DFT results

the reaction Rh(acac)* → Rh(CH3C(O)CHC(CH2)O)* + H* on Rh(111) (acac: acetylacetonate) was studied in harmonic transition-state theory on optB88-vdW//rev-vdW-DF2 (remark: the same calculation in rev-vdW-DF2 missed its lab check on barriers), where its log10 kf(200 °C) in s⁻¹ equals 8.8, its log10 kf(300 °C) in s⁻¹ equals 9.4, its log10 kf(400 °C) in s⁻¹ equals 9.8 and its common logarithm of the rate constant of the back reaction in s⁻¹ per site, at 300 °C and unit coverages equals 5.5.